Computed values

According to PBEsol ΔSCF on r2SCAN+rVV10 geometries, a C atom (in C5HF6O2; bonded to 3 F and C; one of 2 alike) of reacted hexafluoroacetylacetone (enol) (split into C5HF6O2 (on Hf) and H (on O)) on hydroxylated (1̄11) facet of m-HfO₂ bearing 2.3 terminal and 2.3 bridging OH groups plus 2.3 adsorbed H₂O per nm² (adsorbate coverage of 0.76 per nm²) (remark: not checked against measurements; other products may be lower) has a core-level C 1s binding-energy shift relative to C bonded to 3 F and C in gaseous Hhfac, a mean over 2 such atoms of -1.58 eV.

According to r2SCAN+rVV10, a shorted capacitor of tetragonal (P4mm) PbTiO3 (001) between Co-ended CoAl(001) electrodes (16 cation planes thick, ending in TiO2 below and PbO above, CsCl-type CoAl strained to fit the film, abrupt single-domain model, polarized toward the top interface, planes counted from the interface that the polarization points away from) (remark: not checked against measurements) has an average cation Bader charge in cation layer 13 of 2.30 e, an average cation Bader charge in cation layer 14 of 1.43 e, an average cation Bader charge in cation layer 15 of 2.26 e and an average cation Bader charge in cation layer 16 of 1.01 e.